Calculated properties

Calculations on the etch step (*CH2)2(*O)SiF + CH3F(g) → (*CH2)(*O)SiF2 + *CH2(CH3) (CH3F breaking the Si-C back bond; CH2 in place of two of the site's O neighbours) on α-cristobalite SiO2(101) with 4.9 single silanols per nm² (1.63 nm² cell) with r²SCAN+rVV10 (remark: not checked against measurements) yield an adsorption energy before reaction (negative if bound) of -0.43 eV, a reaction energy (from the separated reactants to the product) of 1.17 eV and a reaction energy (from the separated reactants to the product, at the best site found) of -1.40 eV.
Calculations on a C atom (bonded to 3 H and Si; one of 3 alike) of intact adsorbed SiMe3(NMe2) on Ir(111), with a quarter layer of O in fcc hollows (2×2) (coverage 0.98 per nm²) with r²SCAN+rVV10 (remark: at best metastable, as a reacted form is lower) yield a bond length C-H of 1.09 Å, a bond length C-Si of 1.86 Å and a height above the adsorbate-free surface's top heavy atom of 2.7 Å.